r²SCAN+rVV10 predicts that ScTeCl [C2/m] has a mass density of 3.96 g/cm³, an energy relative to competing phases of 58 meV per atom and a cohesive energy E_c of 4.53 eV/atom.

DFT (r2SCAN) predicts that AgO2 [P42/mmc] has a mass density of 4.95 g/cm³, an energy relative to competing phases of 185 meV per atom, a cohesive energy E_c of 2.78 eV/atom and a Fermi-level density of states of 0.20 per eV per atom.